Computed values

Formula  Space group  Case  Theory  Remark  Result
amorphous In-Ga-O with In:Ga = 1:1  -  O atom (bonded to 2 In and 1 Ga; 3.07 Å from the defect) at an O vacancy (charge 0; the missing O was bonded to 3 In and 1 Ga; nearest metals Ga at 1.5 Å, In at 2.0 Å, In at 2.4 Å, In at 2.5 Å and Ga at 3.5 Å)  r²SCAN  not checked against measurements; a learned potential made the glass; with the core hole its sign may differ  initial-state O 1s binding-energy shift (relative to its element's mean in the defect-free film) -0.10 eV; initial-state O 1s binding-energy shift (relative to the same atom without the defect) 0.06 eV
monoclinic HfO$_{2}$  -  Ir$_{\mathrm{Hf}}$ center, charge -2, spin 1/2, about C1 symmetry, nucleus: O with 1 Ir at 1.99 Å and 3 Hf at 2.11 to 2.25 Å, 1.99 Å from the atom with the most spin  r2SCAN on HSE06 geometries  this charge is never the stable one  quadrupole coupling eQVzz/h of ¹⁷O -2.45 MHz; net spin on the atom (in its Voronoi cell) 0.066 electrons
HfSiO$_{4}$  I4$_{1}$/amd  Cd$_{\mathrm{Si}}$ center  r²SCAN  this charge state isn't settled  distance from the Cd atom to its nearest neighbour, O (charge +3) 2.04 Å; displacement of the Cd atom from the lattice site (charge +3) 1.74 Å
c-In$_{2}$O$_{3}$  -  N$_{\mathrm{O}}$–Zn$_{\mathrm{In}}$ complex, charge +2, spin 1, on the In site with 6 O at a mean 2.19 Å, about C1 symmetry, nucleus: O with 4 In at 2.15 to 2.24 Å, 2.98 Å from the atom with the most spin  HSE06  -  net p spin on the atom (in its PAW sphere) 0.020 electrons
α-quartz SiO$_{2}$  -  Al$_{\mathrm{Si}}$–Ge$_{\mathrm{Si}}$ complex, spin magnetic moments of 1 and 0 μB in charge states 0 and -1, respectively  HSE06  -  transition level above valence band (0/-1) 1.36 eV; transition level below conduction band (0/-1) 6.46 eV
Cl/Al(110) at a coverage of 2.2 atoms/nm²  -  recoil ejection of Cl from the surface, 5.266 eV primary knock-on atom Cl in the topmost position, 1 Cl–Al bond to the slab, directed along the normal toward vacuum, 0.90 nm² cell, 0 K, one simulation  r2SCAN molecular dynamics  -  magnetic moment within the Cl's atomic spheres (at 9.96 fs) 0.00 μB; magnetic moment within the Cl's atomic spheres (at 21.62 fs) 0.00 μB; magnetic moment within the Cl's atomic spheres (at 35.15 fs) 0.00 μB; magnetic moment within the Cl's atomic spheres (at 48.12 fs) 0.00 μB; magnetic moment within the Cl's atomic spheres (at 65.86 fs) 0.00 μB; magnetic moment within the Cl's atomic spheres (at 82.27 fs) 0.30 μB
Cu(hfac)(cod)* → Cu(cyclo[CCH$_{2}$CH$_{2}$CHCHCH$_{2}$CH$_{2}$CH])(hfac)* + H* step on the aluminum-terminated θ-CuAl$_{2}$(001) surface precovered with 3.8 CH$_{3}$ per nm²  -  1.83 nm² cell, cod: 1,5-cyclooctadiene, hfac: hexafluoroacetylacetonate  harmonic transition-state theory on rev-vdW-DF2  this method missed its lab check on clean surfaces' barriers; the surface itself rearranges; the search may have missed a lower arrangement of the layer; the barrier may be too low, as DFT didn't follow the whole path; may be too fast, as any rise to the separated fragments isn't counted  log10 of the reaction probability per collision from the gas (300 °C, if the layer doesn't block it) 0.0
reaction AlH(CH3)2* → Al(CH3)2* + H* on Al-terminated γ-TiAl(110) precovered with 7.3 I per nm²  -  simulation cell of 1.37 nm² in the surface plane  r2SCAN+rVV10//rev-vdW-DF2  the same calculation in rev-vdW-DF2 missed its lab check on clean surfaces' barriers; the surface itself rearranges; the layer rearranges into a lower form than its reference; an adsorbed state may be short-lived; the layer has a lower arrangement that the search missed; counts from the reactant's rearranged layer; the search may have missed a lower arrangement of the layer; may include a further rebuilding of the surface; the barrier may be too low, as DFT didn't follow the whole path; the slab's lower magnetic state isn't used  activation barrier from the adsorbed reactant 0.33 eV; reverse activation barrier from the separately adsorbed products 1.34 eV